Simulation summary

* WMo3O12 (space group Pm), +0.75% uniaxial strain along [100]: rVV10 lattice constant a 3.936 Å, lattice constant b 3.726 Å, lattice constant c 14.11 Å, density 5.327 g/cm³, mean distance to the nearest neighbour 1.783 Å, shortest distance from Mo to its first shell of neighbours 1.689 Å
* tetragonal ThGe$_2$ (space group I4$_1$/amd), (001) biaxial strain, ε = -0.75%: DFT (r2SCAN) lattice constant a 4.008 Å, lattice constant c 17.03 Å, density 9.160 g/cm³, mean distance to the nearest neighbour 2.723 Å, shortest distance from Ge to its first shell of neighbours 2.510 Å, longest distance from Ge to its first shell of neighbours 2.746 Å; vs experiment: unstrained ThGe2 (ZrSi2 type, Cmcm): density = 8.66 g/cm³ (X-ray); unstrained ThGe2 (α, I41/amd): a = 4.141, c = 14.22 Å (x-ray diffraction)
* monoclinic Ga$_3$Al$_3$N$_2$P$_4$ (space group Cm), (010) biaxial strain, ε = +1.6%: DFT (LDA) lattice constant a 13.55 Å, lattice constant b 3.566 Å, lattice constant c 8.755 Å, density 3.614 g/cm³, mean distance to the nearest neighbour 2.110 Å, shortest distance from P to its first shell of neighbours 2.260 Å
* orthorhombic TlBiMo$_2$O$_6$ (space group Pmm2), (100) biaxial strain, ε = +1.5%: r2SCAN+rVV10 lattice constant a 4.089 Å, lattice constant b 8.171 Å, lattice constant c 3.967 Å, density 8.785 g/cm³, mean distance to the nearest neighbour 2.110 Å, shortest distance from O to its first shell of neighbours 1.932 Å
* monoclinic Co$_2$NiSn$_2$S$_2$ (space group C2/m), +1% uniaxial strain parallel to [001]: DFT (PBEsol) lattice constant a 9.168 Å, lattice constant b 5.308 Å, lattice constant c 5.388 Å, density 7.436 g/cm³, mean distance to the nearest neighbour 2.292 Å, shortest distance from S to its first shell of neighbours 2.147 Å
* trigonal Cd$_2$PI (space group P3m1), +3% uniaxial strain parallel to [11$\bar{2}$0]: DFT (PBEsol) lattice constant a 4.330 Å, lattice constant c 7.530 Å, density 5.084 g/cm³, mean distance to the nearest neighbour 2.595 Å, shortest distance from I to its first shell of neighbours 2.964 Å, longest distance from I to its first shell of neighbours 2.986 Å
* hexagonal ScNbAs$_2$ (space group P$\bar{6}$m2), pressurized to 5 GPa: DFT (PBEsol) lattice constant a 3.599 Å, lattice constant c 12.74 Å, density 6.687 g/cm³, mean distance to the nearest neighbour 2.595 Å, shortest distance from Sc to its first shell of neighbours 2.598 Å, longest distance from Sc to its first shell of neighbours 2.668 Å
* In3Te2S (space group P-3m1), +0.75% biaxial strain in the (0001) plane: DFT (r2SCAN) lattice constant a 4.316 Å, lattice constant c 10.33 Å, density 6.296 g/cm³, mean distance to the nearest neighbour 2.974 Å, shortest distance from S to its first shell of neighbours 2.893 Å, longest distance from S to its first shell of neighbours 2.893 Å
* monoclinic SnMoTe$_4$ (space group P2/m): DFT (r2SCAN) lattice constant a 6.413 Å, lattice constant b 3.747 Å, lattice constant c 7.513 Å, density 6.686 g/cm³, mean distance to the nearest neighbour 2.769 Å, β of the conventional cell 94.11 °
* monoclinic TaNb$_3$S$_8$ (space group P2/m): PBE+D3(BJ) lattice constant a 5.755 Å, lattice constant b 3.326 Å, lattice constant c 12.05 Å, density 5.225 g/cm³, mean distance to the nearest neighbour 2.464 Å, β of the conventional cell 99.28 °
* rock-salt GeSe (space group Fm-3m), at 0.5 GPa: DFT (r2SCAN) lattice constant a 5.605 Å, density 5.720 g/cm³, mean distance to the nearest neighbour 2.802 Å, shortest distance from Se to its first shell of neighbours 2.802 Å, longest distance from Se to its first shell of neighbours 2.802 Å, change in volume -0.773 %; vs experiment: GeSe (high-temperature cubic B1, Fm-3m) at ambient pressure: a = 5.73 Å; GeSe (orthorhombic, Pnma) at ambient pressure: density = 5.529 g/cm³
* trigonal Ca$_3$Mn$_7$BC (space group P$\bar{3}$m1): DFT (PBE) lattice constant a 5.385 Å, lattice constant c 14.73 Å